With WC, we obtain for rock-salt KF (-1% equibiaxial strain in (001)) a calculated bandgap energy of 6.33 eV. As measured, unstrained KF (rock-salt, Fm-3m) has a band gap of 11.0 eV (approximate).
Calculations on tetragonal AuAg (space group P4/mmm, No. 123) with SCAN yield a calculated bandgap energy of 0.00 eV.
With GW (G0W0@PBEsol), we obtain for zinc-blende AlP (space group F4̄3m, No. 216) (under an applied pressure of 3 GPa) a calculated bandgap energy of 2.22 eV. As measured, AlP (F-43m) at ambient pressure has a band gap of 2.45 eV (300 K).
With HSE06@PBE, we obtain for trigonal AlInP₂ (space group P3m1, No. 156) a calculated bandgap energy of 2.16 eV. In the lab, Al0.5In0.5P (alloy, F-43m) shows a smallest direct gap of 2.61 eV (film, 6e+17 carriers per cm³, p-type cladding layer in laser structure, photoreflectance).